Computed values

Q: What does MEAM (force field) give for hexagonal close-packed rhodium metal (under 3 GPa) (remark: without LO-TO splitting)?
A: The highest zone-center phonon is 326 cm⁻¹.

Q: What does DFT-PBE give for CsTiSSe [Pmm2, No. 25]?
A: The density of states within about 0.2 eV of the Fermi level is 0.616 states/eV per atom, the mean Fermi velocity is 1.155 10⁵ m/s, the spin polarisation near the Fermi level is 99.81 % and the largest spin moment on one atom is 0.992 μB.

Q: What does DFT-r2SCAN give for LaAu2Si2 [I4/mmm, No. 139] ((001) in-plane biaxial strain of -1.5%, no out-of-plane cell relaxation)?
A: The mean distance to the nearest neighbour is 2.614 Å, the shortest distance from Au to its first shell of neighbours is 2.562 Å and the longest distance from Au to its first shell of neighbours is 2.562 Å.

Q: What does WC give for HfWO5 [Cc]?
A: The calculated smallest direct gap is 2.249 eV.

Task: estimate the DFT-PBE result for titanium dioxide-II (under biaxial strain of -1.5% in the (010) plane).
Answer: longest distance from O to its first shell of neighbours 2.130 Å and strain normal to the (010) plane 1.585 %

Task: estimate the DFT-PBEsol result for NbW3S7Se [Pm, No. 6] (-1% [100] uniaxial strain).
Answer: density of states within about 0.4 eV of the Fermi level 0.233 states/eV per atom

Q: What does DFT-PBE give for LaYBr3Cl3 [P-6, No. 174] ((0001) in-plane biaxial strain of +2.25%, no out-of-plane cell relaxation) (remark: doubtful)?
A: The electron effective mass is 5.08 electron masses.

Task: estimate the DFT-PBEsol result for TiGeC2 [P6_3mc, No. 186] (under biaxial strain of +0.8% in the (0001) plane).
Answer: volume 12.8 Å³ per atom